gaseous Hf(OMe)4(CO), name: carbonyltetramethoxohafnium / ωB97M-V without VV10//ωB97X-D3(BJ) / dipole moment μ: 1.05 D
gaseous GeMe2Cl2 / PBE0-D3(BJ) / μ: 3.22 D / E_HOMO: -8.49 eV / computed ε_LUMO − ε_HOMO: 7.95 eV / ZPE: 200.5 kJ mol⁻¹ / S°_298: 378 J/(mol K) / harmonic frequency of the strongest IR band: 412 cm^-1
isolated neutral Li–Te atom pair, μ < 0 if Te is δ−, lowest-energy electronic solution found / scalar-relativistic r²SCAN / dipole moment function μ(R) at R = 0.35 Å: -0.67 D / dipole moment function μ(R) at R = 0.4 Å: -1.10 D / dipole moment function μ(R) at R = 0.45 Å: -1.34 D / dipole moment function μ(R) at R = 0.5 Å: -0.61 D / dipole moment function μ(R) at R = 0.6 Å: 0.35 D / dipole moment function μ(R) at R = 0.7 Å: 0.69 D
gaseous Te(tBu), name: (tert-butyl)tellurium / ωB97M-V without VV10//ωB97X-D3(BJ) / dipole moment μ: 1.57 D
gaseous MnCl(CO), name: carbonylchloromanganese / ωB97M-V without VV10//ωB97X-D3(BJ) / dipole moment μ: 2.25 D
gaseous Ge(OH)2 / PBE0-D3(BJ) / μ: 1.93 D / E_HOMO: -7.77 eV / computed ε_LUMO − ε_HOMO: 6.12 eV / ZPE: 71.6 kJ mol⁻¹ / S°_298: 284 J/(mol K) / harmonic frequency of the strongest IR band: 420 cm^-1
gaseous SnS, name: tin monosulfide / ωB97M-V without VV10//ωB97X-D3(BJ) / dipole moment μ: 3.47 D
gaseous Zr(N(CH3)2)4 / PBE0-D3(BJ) / molecular dipole moment: 0.02 D / E_HOMO: -5.73 eV / computed HOMO–LUMO separation: 5.42 eV / zero-point energy: 850.6 kJ mol⁻¹ / absolute entropy at 298 K and standard pressure: 636 J/(mol K)
isolated neutral Al–Ga atom pair, μ < 0 if Ga is δ−, lowest-energy electronic solution found / scalar-relativistic r²SCAN / dipole moment function μ(R) at R = 1.1 Å: 0.04 D / dipole moment function μ(R) at R = 1.2 Å: 0.02 D / dipole moment function μ(R) at R = 1.3 Å: 0.00 D / dipole moment function μ(R) at R = 1.4 Å: -0.01 D / dipole moment function μ(R) at R = 1.5 Å: -0.05 D / dipole moment function μ(R) at R = 1.6 Å: -0.07 D
gaseous NbCl4, name: niobium tetrachloride / ωB97M-V without VV10//ωB97X-D3(BJ) / dipole moment μ: 0.00 D
gaseous CoH(SiH3)(CO)3 / ωB97X-D3(BJ) / μ: 0.39 D
gaseous Ir(NMe2), name: (dimethylamido)iridium / ωB97M-V without VV10//ωB97X-D3(BJ) / dipole moment μ: 0.81 D
gaseous SbCl2Br / PBE0-D3(BJ) / μ: 2.37 D / E_HOMO: -8.38 eV / computed ε_LUMO − ε_HOMO: 6.26 eV / ZPE: 8.0 kJ mol⁻¹ / S°_298: 358 J/(mol K) / harmonic frequency of the strongest IR band: 359 cm^-1
gaseous In(CH2tBu)2(acac) (CH2tBu has SMILES CC(C)(C)[CH2-]), from the crystal with space group P-1, 2 formula units per primitive cell / rev-vdW-DF2 / μ: 1.72 D / smallest harmonic vibrational wavenumber ν̃_min: 23 cm^-1 / mean In-O bond length: 2.204 Å / mean In-C bond length: 2.184 Å
gaseous AlMe2(SiCl3) / PBE0-D3(BJ) / μ: 3.36 D / E_HOMO: -7.56 eV / computed ε_LUMO − ε_HOMO: 5.64 eV / ZPE: 202.0 kJ mol⁻¹ / S°_298: 482 J/(mol K) / harmonic frequency of the strongest IR band: 749 cm^-1
gaseous HfCp(NMe2), name: (cyclopentadienyl)(dimethylamido)hafnium / ωB97M-V without VV10//ωB97X-D3(BJ) (remark: spin-contaminated) / dipole moment μ: 0.46 D
gaseous SiO(OH)2, name: dihydroxooxosilicon / ωB97M-V without VV10//ωB97X-D3(BJ) / dipole moment μ: 2.00 D
isolated neutral Ne–Sn atom pair, μ < 0 if Sn is δ−, lowest-energy electronic solution found / scalar-relativistic r²SCAN / dipole moment function μ(R) at R = 1.1 Å: -3.98 D / dipole moment function μ(R) at R = 1.2 Å: -3.79 D / dipole moment function μ(R) at R = 1.3 Å: -3.63 D / dipole moment function μ(R) at R = 1.4 Å: -3.44 D / dipole moment function μ(R) at R = 1.5 Å: -3.21 D / dipole moment function μ(R) at R = 1.6 Å: -2.94 D
isolated neutral C–Ag atom pair, μ < 0 if Ag is δ−, lowest-energy electronic solution found / scalar-relativistic r²SCAN / dipole moment function μ(R) at R = 1 Å: -0.02 D / dipole moment function μ(R) at R = 1.1 Å: 0.42 D / dipole moment function μ(R) at R = 1.2 Å: 0.90 D / dipole moment function μ(R) at R = 1.3 Å: 1.37 D / dipole moment function μ(R) at R = 1.4 Å: 1.82 D / dipole moment function μ(R) at R = 1.5 Å: 2.24 D
gaseous YCp3(CO) / PBE0-D3(BJ) / μ: 0.68 D / E_HOMO: -5.61 eV / computed ε_LUMO − ε_HOMO: 4.11 eV / ZPE: 680.8 kJ mol⁻¹ / S°_298: 541 J/(mol K) / harmonic frequency of the strongest IR band: 792 cm^-1
gaseous Y2(C5H4Me)4(OiPr)2, from the crystal with space group P21/c, 2 formula units per primitive cell / rev-vdW-DF2 / μ: 0.00 D / mean Y-O bond length: 2.255 Å / mean Y-C bond length: 2.675 Å / mean bridged Y-Y distance: 3.538 Å
gaseous Ni(C2H4), name: (ethylene)nickel / ωB97M-V without VV10//ωB97X-D3(BJ) / dipole moment μ: 1.72 D
gaseous SbO2, name: antimony dioxide / ωB97M-V without VV10//ωB97X-D3(BJ) / dipole moment μ: 4.01 D
gaseous CH3CHCHCCH / PBE0-D3(BJ) / molecular dipole moment: 0.92 D / E_HOMO: -6.86 eV / computed HOMO–LUMO separation: 6.12 eV / zero-point energy: 235.4 kJ mol⁻¹ / absolute entropy at 298 K and standard pressure: 311 J/(mol K)
isolated neutral Ca–Mn atom pair, μ < 0 if Mn is δ−, lowest-energy electronic solution found / scalar-relativistic r²SCAN / dipole moment function μ(R) at R = 0.5 Å: -2.69 D / dipole moment function μ(R) at R = 0.6 Å: -2.40 D / dipole moment function μ(R) at R = 0.7 Å: -2.44 D / dipole moment function μ(R) at R = 0.8 Å: -0.72 D / dipole moment function μ(R) at R = 0.9 Å: 1.06 D / dipole moment function μ(R) at R = 1 Å: 1.40 D
gaseous NbI, name: niobium monoiodide / ωB97M-V without VV10//ωB97X-D3(BJ) / dipole moment μ: 4.48 D
gaseous Ge(NHMe)4, name: tetrakis(methylamino)germane / ωB97M-V without VV10//ωB97X-D3(BJ) / dipole moment μ: 0.24 D
gaseous Mo(CH2CHCH2)(CH3)(CO)2 / ωB97X-D3(BJ) / μ: 4.06 D
gaseous TaCl4(SH) / PBE0-D3(BJ) / μ: 0.65 D / E_HOMO: -8.38 eV / computed ε_LUMO − ε_HOMO: 4.73 eV / ZPE: 39.9 kJ mol⁻¹ / S°_298: 420 J/(mol K) / harmonic frequency of the strongest IR band: 370 cm^-1
gaseous ZnMe(OPh) / PBE0-D3(BJ) / μ: 2.47 D / E_HOMO: -6.05 eV / computed ε_LUMO − ε_HOMO: 5.40 eV / ZPE: 341.6 kJ mol⁻¹ / S°_298: 409 J/(mol K) / harmonic frequency of the strongest IR band: 1331 cm^-1
an isolated pair of neutral Al and Ge atoms, lowest electronic state found, positive if the Ge end is positive / scalar-relativistic r²SCAN / dipole moment function μ(R) at R = 0.2 Å: -0.13 D / dipole moment function μ(R) at R = 0.25 Å: -0.55 D / dipole moment function μ(R) at R = 0.3 Å: 0.27 D / dipole moment function μ(R) at R = 0.35 Å: 0.59 D / dipole moment function μ(R) at R = 0.4 Å: 0.34 D / dipole moment function μ(R) at R = 0.45 Å: 0.59 D
gaseous SnCpCl3, name: trichloro(cyclopentadienyl)tin / ωB97M-V without VV10//ωB97X-D3(BJ) / dipole moment μ: 2.98 D